Calculated properties

Crystal; System; Method; Interatomic distance in the Ge–Si bond to the surface before momentum transfer [angstrom]; Length of its Ge-Ge bond to the surface (before the kick) [Å]; Mean Ge-H bond length within the group (before the kick) [Å]; Total QTAIM charge of the group prior to recoil [e]
Si0.5Ge0.5(100)-(2×1), with one H on each dimer atom, then modified (added HF: 2.4 per nm²); recoil ejection of GeH2 from the surface, kick along the outward normal to the group GeH2 as a whole, which has 1 Ge-Si and 1 Ge-Ge bonds to the surface and whose Ge lies 2.98 Å below the highest atom, 1.22 nm² cell at 0 K; DFT-r2SCAN; 2.39; 2.43; 1.54; -0.11